- CdIn4As4Se [R3m], Tb on Cd's site: HSE06 (remark: 4f levels left out) transition level above valence band (+1/0) 0.43 eV, transition level below conduction band (+1/0) 0.00 eV
- ScFe6Ga6 [Immm], neutral Sc-site vacancy (VSc), Sc-rich: r²SCAN unrelaxed formation energy 3.56 eV, change of net moment -2.3 μB
- ordered BaZr0.5Ti0.5O3(210) surface [Fm-3m], terminated by half a plane of Ba2O2, with ZrTiO4 beneath, from the bulk band edges: HSE06 ionization energy 5.88 eV
- Y2CuZn2(001) surface [C2/m], Zn-terminated, with Cu beneath: r²SCAN work function 4.15 eV
- C-type Y2O3, H–H defect pair (H_i–H_i): HSE06 (remark: shallow levels aren't counted) highest stable charge 2 e, lowest stable charge -2 e
- rutile SnO2, Zn–Zn defect pair (ZnSn–ZnSn): HSE06 (remark: Zn_Sn–Zn_Sn(-4) may not be converged) transition level above valence band (-3/-4) 2.73 eV, transition level below conduction band (-3/-4) 0.11 eV
- SrCuScSe2S [Cmcm], Se-site vacancy (VSe), in the growth limit that most favours this defect: r2SCAN with HSE06 band edges (remark: further charges may be stable) formation energy with Fermi level in mid gap 2.42 eV
- MgSnN2 [I-42d], Al at the Mg position (AlMg): r2SCAN with HSE06 band edges transition level above valence band (+1/0) 2.15 eV, transition level below conduction band (+1/0) 0.03 eV